Simulation summary

O vacancy decorated with 2 H atoms near the amorphous HfO2/amorphous SiO2 interface (at a depth of 1.5 Å in amorphous SiO2 from interface 1) was studied in HISS (remark: one site in one model; a metastable level in HSE06; includes a wider rearrangement of the stack; the same calculation in HSE06 missed its lab check), where its +1/0 CTL referenced to the VBM of amorphous HfO2 equals 2.67 eV.
Within HISS + one-dimensional multiphonon theory with HSE06 coupling, the Se_O defect in baddeleyite (ZrO2) (O site, CN = 3 (Zr), d_avg = 2.09 Å, M = 0 μB (q = +8), 1 μB (q = +7)) (remark: it has rearranged away from the named sites; one charge is never the lowest (negative U); an unsure charge correction; one vibration describes it poorly; from an extrapolated curve; other routes probably dominate; depends on where the coupling is taken; such values missed their lab check badly, and real capture can be far faster) is found to have a direct multiphonon electron capture cross-section at room temperature, charge state +8 of 1.6e-22 cm².
Within DFT (r2SCAN), an O atom (bonded to 1 Ga and 2 Zn at 1.83 to 1.97 Å) in a-InGaZnO (In:Ga:Zn = 1:4:1) (defect-free quenched configuration #8) (remark: such values missed their lab check; a learned potential made the glass; the sign means little, as η is near 1) is found to have a ¹⁷O quadrupole coupling constant (C_Q) of 5.09 MHz and a quadrupole asymmetry parameter η of 0.96.
Within r2SCAN+rVV10, the reaction Co(OCH3)* + Cl* → CoCl(OCH3)(g) at the added Co atom (originally bonded to 4 Cl) on (10-14) CoCl2 with one additional CoCl2 unit (1.49 nm^2 surface supercell) (remark: not checked against measurements) is found to have an etch product desorption energy of 1.87 eV.